DFT results

With SevenNet-l3i5 (machine-learned potential), we obtain for ZnGePSb in I212121 a formation energy of -0.1 eV per atom. Calculations on orthorhombic WVN2 in Imm2 (ε_[100] = -2%, uniaxial) with r2SCAN meta-GGA yield a density of states within about 0.2 eV of the Fermi level of 0.495 states/eV per atom, a mean Fermi velocity of 4.156 10⁵ m/s, an energy relative to the unstrained cell of 7.942 meV/atom and a uniaxial stress, positive in tension of -13.56 GPa.